First-principles data

iridium in #225, free-standing 0.77 nm thick (100) film, 4 layers of atoms, upper face decorated with ordered hydrogen adatoms at an areal density of 6.7 nm⁻² by RPBE on rescaled r2SCAN geometries => density of states at the Fermi level (per atom of the conductor) 1.35 states/(eV atom)
titanium monosilicide in #62, free-standing 0.5 nm thick (001) film, 8 atomic layers thick, both Si/Ti surface layers 1.13 Å above the subsurface Si/Ti layer as cut by r2SCAN => density of states at the Fermi level 0.658 states/(eV atom)
ScAl in #221, antisite disorder, degree of long-range order η = 0.75, 1 for perfect order, 0 for a random alloy by LDA on PBEsol geometries (remark: run without spin, though such a defect may be magnetic) => density of states at the Fermi level 0.79 states/(eV atom), energy above the perfect crystal 0.098 eV/atom
nickel monoaluminide in #221, free-standing 1.21 nm thick (110) film, 6 layers of atoms, upper face decorated with ordered oxygen adatoms at an areal density of 8.6 nm⁻² by PBEsol on rescaled r2SCAN geometries => density of states at the Fermi level (per atom of the conductor) 0.373 states/(eV atom)
rhodium aluminide in #221, randomly placed Rh vacancies, concentration 12% on the rhodium sublattice, 6.1 per 100 sites overall by r2SCAN on PBEsol geometries => density of states at the Fermi level 0.23 states/(eV atom)
titanium nitride in #225, randomly placed N vacancies, concentration 6% on the nitrogen sublattice, 2.9 per 100 sites overall by PBEsol => density of states at the Fermi level 0.39 states/(eV atom)
molybdenum phosphide in #187, free-standing 1.75 nm thick (0001) film, 11 atomic layers, Mo-terminated on both sides, ordered F adlayer of 5.5 atoms/nm² on the top surface by RPBE on rescaled r2SCAN geometries => density of states at the Fermi level (per atom of the conductor) 0.587 states/(eV atom)
tantalum nitride in #225, randomly placed N vacancies, concentration 24% on the nitrogen sublattice, 12.0 per 100 sites overall by LDA on PBEsol geometries (remark: the perfect host distorts too) => density of states at the Fermi level 0.37 states/(eV atom)
molybdenum disilicide in #139, free-standing 0.8 nm diameter [100] nanowire, 12-atom Mo4Si8 repeat unit by PBEsol on rescaled r2SCAN geometries => density of states at the Fermi level 0.728 states/(eV atom)
tungsten disilicide in #139, free-standing 1.03 nm diameter [001] nanowire, 48-atom W16Si32 repeat unit by PBEsol + non-self-consistent spin-orbit coupling on rescaled r2SCAN geometries => density of states at the Fermi level 0.538 states/(eV atom)
titanium disilicide in #70, free-standing 0.43 nm thick (001) film, slab of 2 atomic planes, indexed with a shortest and c longest by RPBE on rescaled r2SCAN geometries => density of states at the Fermi level 1.03 states/(eV atom)
titanium aluminide in #123, antisite disorder, degree of long-range order η = 0.75, 1 for perfect order, 0 for a random alloy by r2SCAN on PBEsol geometries => density of states at the Fermi level 0.79 states/(eV atom), energy above the perfect crystal 0.069 eV/atom